Q: What does r2SCAN with spin-orbit coupling give for Zr$_{3}$Te$_{4}$ (Pm)?
A: The average band spin splitting at the Fermi energy calculated with r2SCAN is 41 meV.